Computed values

At the r2SCAN+rVV10 level, double perovskite Cs2BiCuCl6 (space group Fm-3m) shows a minimum Cu–Cl interatomic distance of 2.49 Å, a minimum Bi–Cl interatomic distance of 2.72 Å and a minimum Cs–Cl interatomic distance of 3.68 Å.

At the r2SCAN level, hexagonal ScRhZn (space group P-62m) shows a ΔE_f of -0.72 eV per atom.